Q: What does r²SCAN give for the fcc Ir Σ9 (221)[11̄0] symmetrical tilt grain boundary containing Co (1.13 solute atoms per nm²) (remark: this method missed its lab check)?
A: The most negative segregation energy among the sites, from the most stable site in bulk Ir (negative = attractive) is -0.11 eV.

Q: What does r²SCAN give for migration of aluminum in the plane of the coincidence interface between Ir(111) and the N-terminated (111) face of TiN (matched at 16:13 surface cells, rotated by 13.9°, TiN strained by 0.8% and 0.8%) (remark: this method missed its lab check; an idealized interface)?
A: The ΔE for moving the solute from its most stable bulk Ir site to the segregation site (negative = downhill) is -0.81 eV.